DFT results

Mg3ZrPt2 (Pmc21), (110) surface, 11.2 Å film
functional: r2SCAN meta-GGA
calculated energy gap: 0.0 eV

CdZn3Se4 (Amm2), Sb substituting for Se (next to 2 Cd and 2 Zn), 1 in 16
functional: DFT-LDA
remark: doubtful: the moment doesn't fit the electron count, so bands are partly filled on this k-mesh
total spin moment ms of the cell: 0.657 μB
largest local magnetic moment (spin contribution): 0.326 μB

distrontium stannate (P4_2/ncm, #138), O-site Br (site 3 of 3), 1-in-16 replacement
functional: MACE-MPA-0 (machine-learned potential)
substitution energy E_sub: 3.0 eV

intermetallic Fe4Co3NiPt4 (Imm2, #44)
functional: GAM
remark: doubtful: it includes the strain energy of another functional's geometry
formation energy per atom: -0.1 eV atom⁻¹

calcium vanadium boride CaVB4 (P6/mmm, #191), neutral vacant Ca site, supercell size: 24 atoms
functional: DFT-LDA
near-Fermi-level density of states (DOS, window half-width ≈ 0.4 eV): 0.281 states/eV per atom

cesium mercury indium chloride CsHgInCl6 (P312, #149), (11-20) slab, thickness t = 10.1 Å
functional: PET-OMat-S (machine-learned potential)
surface energy γ: 0.1 J/m^2

uranium nickel phosphide UNi2P2 (I4/mmm, #139), (100) slab, thickness t = 3.7 Å
functional: DFT (PBEsol)
near-Fermi-level density of states (DOS, window half-width ≈ 0.2 eV): 1.685 states/eV per atom
spin polarization P close to the Fermi level: 52.99 %
largest local magnetic moment (spin contribution): 1.998 μB

scheelite-type BaMoO4 (I41/a), (001) surface, 12.6 Å film
functional: DFT (PBEsol)
surface energy γ: 0.4 J/m^2

SnFBr (P2_1/m, #11), F-site Cl, 1-in-12 replacement
functional: vdW-DF2
remark: doubtful: it includes the strain energy of another functional's geometry
substitution energy E_sub: 2.4 eV

In4AlP4As (I-4m2)
functional: PET-OMat-S (machine-learned potential)
lowest zone-centre optic mode frequency (negative when imaginary): 49.21 cm-1

GdSi (Pnma), (010) surface, 3.8 Å film
functional: HSE06 hybrid DFT
largest local magnetic moment (spin contribution): 7.104 μB

NiBF5 (C2/c, #15), F-site S (site 1 of 3), 1-in-20 replacement
functional: r2SCAN meta-GGA
remark: not the ground state
unit-cell edge length a: 7.438 Å
b: 7.319 Å
cell length c: 7.334 Å
avg. dopant–NN distance (2 neighbors): 2.178 Å
volume change per atom: 6.598 %

PdNi2Sn4 (R-3m)
functional: AM05
remark: doubtful: it includes the strain energy of another functional's geometry
formation energy per atom: -0.2 eV atom⁻¹

Sc2Rh5GaB2 (P4/mbm), C substituting for B, 1 in 8
functional: DFT (PBEsol)
substitution energy E_sub: 1.9 eV

MgI2 (P3m1)
functional: rVV10
formation energy per atom: -1.4 eV atom⁻¹
expt.: MgI2 (P-3m1): formation enthalpy -87.5 kcal/mol, or -1.26 eV/atom (298 K)

intermetallic Pd4Au3Al (100) (I4/mmm, #139), thickness t = 6.1 Å
functional: r2SCAN meta-GGA
near-Fermi-level density of states (DOS, window half-width ≈ 0.2 eV): 0.446 states/eV per atom